Simulation summary

Task: estimate the r2SCAN+rVV10 result for a single Zr atom adsorbed at the B step edge (triangular microfacet) of Al(111) (remark: this method missed its lab check on metal adatoms; one such structure, met by chance).
Answer: free-atom-referenced adsorption energy once the atom has entered or restructured the surface -6.383 eV

Task: estimate the r2SCAN+rVV10 result for a lone Ta atom adsorbed on Cu(100) with both in-plane lattice constants expanded by 3% (remark: this method missed its lab check on metal adatoms; functionals disagree on its spin; one such structure, met by chance).
Answer: free-atom-referenced adsorption energy once the atom has entered or restructured the surface -6.180 eV